Simulation summary

the formation of RhH2(CH3O)(CO)3 from RhH(CO)3 and CH3OH by gas-phase oxidative addition was studied in CCSD(T)//ωB97X-D3(BJ) (remark: the same calculation in ωB97M-V missed its lab check on activation energies; its basis overbinds saddles with such heavy atoms, so the barrier is probably too low), where its activation enthalpy at 298 K (from separated reactants, singlet path) equals 142.4 kJ/mol.
Within CCSD(T)//ωB97X-D3(BJ), the gas-phase reaction SiHCl2NH2 + NH3 → SiCl2(NH2)2 + H2 (remark: the same calculation in ωB97M-V missed its lab check on activation energies) is found to have an activation enthalpy at 298 K (from separated reactants, singlet path) of 135.5 kJ/mol.